Calculated properties

Formula; Space group; System; Functional; Remark; Result
ZnCd3O4; P-43m; -1% biaxial strain parallel to (001); DFT (PBE); -; "E_strain 0.580 meV/atom; average in-plane stress (tensile positive) -0.580 GPa"
Hf2PtS5Se; -; freestanding sheet, uniaxial strain of +2% in the sheet plane, transverse to the shortest primitive vector; BLYP; doubtful; electron affinity 4.62 eV
RbSO2F; P21/m; +2% biaxial strain in the (001) plane, other dimensions held; DFT-LDA; -; calculated band gap Eg 4.08 eV
Fe3Co2Pd; P-3m1; -; EAM (force field); -; bulk modulus 185 GPa
vanadium(IV) oxide (VO2); I4/mmm; -; DFT (PBE); -; net magnetic moment μ 0.33 Bohr magnetons per atom
AuGaTe2; P3m1; -; optB88-vdW; -; V/N 32.7 Å³/atom
KNaH2; P4/mmm; +1.5% shear strain between [110] and [001]; PET-OMat-S (machine-learned potential); -; lowest zone-center optical phonon frequency (negative if imaginary) -101.6 cm^-1
SnSi2O6; C222; same cell size and shape as GeSi2O6; HSE06@PBE; -; calculated band gap Eg 5.29 eV
Sn2SSe; -; freestanding sheet, uniaxial strain of +3.2% in the sheet plane, transverse to the shortest primitive vector; HSE06@PBE; -; calculated minimum vertical band gap 1.674 eV
CdSbSnI; Pmmn; at 2 GPa; r2SCAN meta-GGA; -; DOS within ~0.2 eV of EF 0.338 states/eV per atom
Ge2SiN4; P21/m; -; PBE+D3(BJ); -; directionally averaged hole effective mass (harmonic mean) 1.350 m₀
RePdAs; P-62m; -; MACE-MPA-0 (machine-learned potential); doubtful: it relaxed to a cell whose proportions differ from the given one's by over 8%; lowest zone-center optical phonon frequency (negative if imaginary) 28.60 cm^-1
SnGeSeTe; R3m; shear strain of +3.38% between the [0001] and [1-100] directions; DFT (PBEsol); doubtful: the gap is so narrow that the bands may be inverted; directionally averaged hole effective mass (harmonic mean) 0.119 m₀
SrIn2P2; P63/mmc; -; r2SCAN meta-GGA; -; calculated minimum vertical band gap 0.740 eV
Ti2TaNi2Al11; P4mm; +2% biaxial strain parallel to (100); PET-OMat-S (machine-learned potential); -; V/N 15.4 Å³/atom
NiAgCu2; R3m; -1% uniaxial deformation along [0001]; DFT (PBE); -; "DOS within ~0.2 eV of EF 0.568 states/eV per atom; Fermi velocity averaged over the Fermi surface 5.188 10⁵ m/s; E_strain 0.752 meV/atom; uniaxial normal stress (compression negative) -1.760 GPa"